With GGA-PBEsol, we obtain for SrMgTi2O6 (P4mm) a lowest zone-centre optic mode frequency (negative when imaginary) of 126.2 cm^-1, an average ε∞ of 4.996, a polarization-averaged long-wavelength refractive index of 2.235 and a ne − no of -0.104. Calculations on Mg5Zn3Se8 (R3m) with MACE-MPA-0 (machine-learned potential) yield a lowest zone-centre optic mode frequency (negative when imaginary) of -77.35 cm^-1. With MACE-MPA-0 (machine-learned potential), we obtain for GaGeSiO6 (P2) a lowest zone-centre optic mode frequency (negative when imaginary) of -62.76 cm^-1. Calculations on barium aluminum niobium oxide (Ba2AlNbO6) (Fm-3m) with GGA-PBEsol yield a lowest zone-centre optic mode frequency (negative when imaginary) of 134.7 cm^-1, an average ε∞ of 4.944, a polarization-averaged long-wavelength refractive index of 2.223 and a ne − no of 0.000. With MACE-MPA-0 (machine-learned potential), we obtain for scandium yttrium indium oxide (Sc2Y3In3O12) (R3) a lowest zone-centre optic mode frequency (negative when imaginary) of 99.68 cm^-1. With PET-MAD-S 1.6 (machine-learned potential), we obtain for α-MoSi2 (I4/mmm) (uniaxial [001] strain of -1.2%) a lowest zone-centre optic mode frequency (negative when imaginary) of 273.1 cm^-1. Calculations on indium gallium oxide (InGaO3) (R-3) (+2% isotropic strain within the (0001) plane) with GGA-PBE yield a lowest zone-centre optic mode frequency (negative when imaginary) of 120.8 cm^-1. Calculations on gold indium oxide (AuInO2) (R-3m) with MACE-MPA-0 (machine-learned potential) yield a lowest zone-centre optic mode frequency (negative when imaginary) of 84.86 cm^-1. With SevenNet-l3i5 (machine-learned potential), we obtain for NiAgIn (P3m1) a lowest zone-centre optic mode frequency (negative when imaginary) of -33.00 cm^-1. With GGA-PBE, we obtain for an ultrathin sheet of GeAsSe (uniaxial strain εyy = +2%, y in-plane and ⊥ shortest lattice vector) a lowest zone-centre optic mode frequency (negative when imaginary) of 28.50 cm^-1. Calculations on gallium sulfide (Ga2S3) (Imm2) (6 GPa) with LDA yield a lowest zone-centre optic mode frequency (negative when imaginary) of 83.30 cm^-1, an average ε∞ of 7.278 and a polarization-averaged long-wavelength refractive index of 2.698. As measured, Ga2S3 (γ, F-43m) at ambient pressure has an electronic permittivity of 5.8 (298 K, infrared reflectivity). Calculations on ordered GaTe0.5Se0.5 (P63mc) (+1.5% isotropic strain within the (0001) plane) with r2SCAN+rVV10 yield a lowest zone-centre optic mode frequency (negative when imaginary) of 17.49 cm^-1. With PET-MAD-S 1.6 (machine-learned potential), we obtain for CdZnO2 (R3m) (+3% biaxial strain in the (10-10) plane) a lowest zone-centre optic mode frequency (negative when imaginary) of 59.74 cm^-1. With GGA-PBE, we obtain for cadmium magnesium molybdenum oxide (Cd2MgMoO6) (I4/m) (lattice parameters set to Sr2MgMoO6 values) a lowest zone-centre optic mode frequency (negative when imaginary) of -172.1 cm^-1, an average ε∞ of 7.123 and a polarization-averaged long-wavelength refractive index of 2.669. Calculations on PbZn2SSe2 (P-3m1) with GGA-PBE yield a lowest zone-centre optic mode frequency (negative when imaginary) of -116.5 cm^-1. With PET-MAD-S 1.6 (machine-learned potential), we obtain for tungsten molybdenum nitride (W2MoN3) (P-6m2) (+2% isotropic strain within the (0001) plane) a lowest zone-centre optic mode frequency (negative when imaginary) of 58.36 cm^-1. With SevenNet-0 (machine-learned potential), we obtain for Sr2HfRuO6 (P4/mmm) a lowest zone-centre optic mode frequency (negative when imaginary) of -137.6 cm^-1. With PET-MAD-S 1.6 (machine-learned potential), we obtain for an ultrathin sheet of ordered Hf0.5Zr0.5Se2 (uniaxial ε = +3% along the shortest lattice translation) a lowest zone-centre optic mode frequency (negative when imaginary) of 56.05 cm^-1. With GGA-PBE, we obtain for barium strontium titanium oxide (Ba2SrTi3O9) (Pmm2) (uniaxial [010] strain of +1%) a lowest zone-centre optic mode frequency (negative when imaginary) of -169.2 cm^-1. Calculations on an ultrathin sheet of AgBP2S6 with MACE-MPA-0 (machine-learned potential) yield a lowest zone-centre optic mode frequency (negative when imaginary) of 27.84 cm^-1. Calculations on Ti2Fe4SnC (P4/mmm) with LDA yield a lowest zone-centre optic mode frequency (negative when imaginary) of -290.9 cm^-1. Calculations on zinc-blende Si0.5Ge0.5 (F-43m) (+2% uniaxial deformation along [111], cell otherwise fixed) with LDA yield a lowest zone-centre optic mode frequency (negative when imaginary) of 403.1 cm^-1. With PBE+D3(BJ), we obtain for α-LiGaO2 (R-3m) (-1.5% uniaxial strain along [0001]) a lowest zone-centre optic mode frequency (negative when imaginary) of 231.4 cm^-1. With LDA, we obtain for the Co-Ni-Al compound CoNiAl2 (P4/mmm) (+2.4% isotropic strain within the (100) plane) a lowest zone-centre optic mode frequency (negative when imaginary) of 177.0 cm^-1.